[r2SCAN+rVV10] NaCaMgZrCo3Si3 in #99: elongation of the equilibrium shape = 1, flatness of the equilibrium shape = 5.67, share of the equilibrium shape on its main form of face = 74 %, mean surface energy of the equilibrium shape = 0.65 J/m², formation energy of a 5 nm particle = -0.363 eV per atom, sphericity of the equilibrium shape = 0.59
[r2SCAN meta-GGA] Zr6In2N in #225: elongation of the equilibrium shape = 1, flatness of the equilibrium shape = 1, mean surface energy of the equilibrium shape = 1.56 J/m², formation energy of a 5 nm particle = -0.387 eV per atom, sphericity of the equilibrium shape = 0.93
[r2SCAN meta-GGA] Sr5O4 in #87: elongation of the equilibrium shape = 1, flatness of the equilibrium shape = 1.06, share of the equilibrium shape on its main form of face = 60 %, mean surface energy of the equilibrium shape = 0.43 J/m², formation energy of a 5 nm particle = -2.472 eV per atom, sphericity of the equilibrium shape = 0.82
[r2SCAN meta-GGA] SrCa3Ni13 in #160: elongation of the equilibrium shape = 1, flatness of the equilibrium shape = 1.07, share of the equilibrium shape on its main form of face = 21 %, mean surface energy of the equilibrium shape = 1.41 J/m², formation energy of a 5 nm particle = 0.130 eV per atom, sphericity of the equilibrium shape = 0.96
[r2SCAN+rVV10] ordered Mg0.25Cd0.75S in #215: elongation of the equilibrium shape = 1, flatness of the equilibrium shape = 1, share of the equilibrium shape on its main form of face = 94 %, mean surface energy of the equilibrium shape = 0.65 J/m², formation energy of a 5 nm particle = -0.876 eV per atom, sphericity of the equilibrium shape = 0.92
[r2SCAN meta-GGA] RbHf4N5 in #186: elongation of the equilibrium shape = 1, flatness of the equilibrium shape = 5.27, share of the equilibrium shape on its main form of face = 72 %, mean surface energy of the equilibrium shape = 0.75 J/m²
[r2SCAN+rVV10] SrPd4Sn12 in #204 (remark: with most of the surface rearranged): elongation of the equilibrium shape = 1, flatness of the equilibrium shape = 1, mean surface energy of the equilibrium shape = 0.90 J/m², formation energy of a 5 nm particle = -0.179 eV per atom, sphericity of the equilibrium shape = 0.98
[r2SCAN+rVV10] Sc5SiSe4 in #87: elongation of the equilibrium shape = 1, flatness of the equilibrium shape = 1, mean surface energy of the equilibrium shape = 0.80 J/m², formation energy of a 5 nm particle = -1.548 eV per atom, sphericity of the equilibrium shape = 0.84
[r2SCAN meta-GGA] LiV7O16 in #6: elongation of the equilibrium shape = 1.17, flatness of the equilibrium shape = 1.35, share of the equilibrium shape on its main form of face = 37 %, mean surface energy of the equilibrium shape = 0.59 J/m², formation energy of a 5 nm particle = -2.495 eV per atom
[r2SCAN meta-GGA] RbNaCaLu4O8 in #11: elongation of the equilibrium shape = 1.03, flatness of the equilibrium shape = 2.87, share of the equilibrium shape on its main form of face = 55 %, mean surface energy of the equilibrium shape = 0.62 J/m², formation energy of a 5 nm particle = -3.189 eV per atom, sphericity of the equilibrium shape = 0.72
[r2SCAN meta-GGA] Zr3GeN in Cmcm: elongation of the equilibrium shape = 1.18, flatness of the equilibrium shape = 1.03, share of the equilibrium shape on its main form of face = 46 %, mean surface energy of the equilibrium shape = 1.87 J/m², formation energy of a 5 nm particle = -1.047 eV per atom, sphericity of the equilibrium shape = 0.92
[r2SCAN meta-GGA] PbPrO in #129: elongation of the equilibrium shape = 1, flatness of the equilibrium shape = 1.01, share of the equilibrium shape on its main form of face = 41 %, mean surface energy of the equilibrium shape = 0.77 J/m², formation energy of a 5 nm particle = -2.081 eV per atom, sphericity of the equilibrium shape = 0.93
[r2SCAN+rVV10] Bi3SeS3 in #11: elongation of the equilibrium shape = 1.09, flatness of the equilibrium shape = 1.97, share of the equilibrium shape on its main form of face = 41 %, mean surface energy of the equilibrium shape = 0.20 J/m², formation energy of a 5 nm particle = -0.254 eV per atom, sphericity of the equilibrium shape = 0.80
[r2SCAN meta-GGA] Ta2Si in #140: elongation of the equilibrium shape = 1, flatness of the equilibrium shape = 1.1, mean surface energy of the equilibrium shape = 2.74 J/m², formation energy of a 5 nm particle = -0.270 eV per atom, sphericity of the equilibrium shape = 0.96
[r2SCAN meta-GGA] Sc12AlSe16 in #10: elongation of the equilibrium shape = 1.04, flatness of the equilibrium shape = 1.15, share of the equilibrium shape on its main form of face = 60 %, mean surface energy of the equilibrium shape = 0.46 J/m², formation energy of a 5 nm particle = -1.736 eV per atom, sphericity of the equilibrium shape = 0.83
[r2SCAN meta-GGA] Sc10C3O8 in #166: elongation of the equilibrium shape = 1, sphericity of the equilibrium shape = 0.60, formation energy of a 5 nm particle = -2.610 eV per atom